Calculated properties

| crystal | symmetry | system | functional | remark | formation energy [eV] |
|---|---|---|---|---|---|
| tetragonal AlGa2LaMg | I-4m2 | neutral Mg-on-Ga antisite defect, 25-atom cell, μi = μi(pure element) | TM | doubtful: it includes the strain energy of another functional's geometry | 1.02 |
| Ta3NbW8 | P3m1 | neutral W vacancy (site 1 of 8), 36-atom cell, from the pure elements | mBEEF | doubtful: it includes the strain energy of another functional's geometry | 4.35 |
| HfZrTiPd4As4 | P1 | neutral As vacancy (next to 4 Pd, 2 Ti and 2 Zr), 33-atom cell, from the pure elements | SG4 | doubtful: it includes the strain energy of another functional's geometry | 3.41 |
| tetragonal BiIn2Au2Sb | P-4m2 | neutral In vacancy (site 2 of 2), 24-atom cell, μi = μi(pure element) | DFT-LDA | - | 1.42 |
| rhombohedral Ga2RuSc4Mg | R-3m | neutral Ga-on-Ru antisite defect, 32-atom cell, μi = μi(pure element) | r²SCAN | - | -0.29 |
| trigonal SnZrS3Te | P3m1 | neutral Li interstitial, 24-atom cell, μi = μi(pure element) | rVV10 | - | -1.64 |
| tetragonal GaPt2Mg | P4/mmm | neutral Mg-on-Pt antisite defect, 32-atom cell, μi = μi(pure element) | r²SCAN | - | 1.44 |
| triclinic TlMoOI4 | P1 | neutral I vacancy (site 2 of 2), 28-atom cell, μi = μi(pure element) | DFT-LDA | not the ground state; doubtful: it includes the strain energy of another functional's geometry | 2.27 |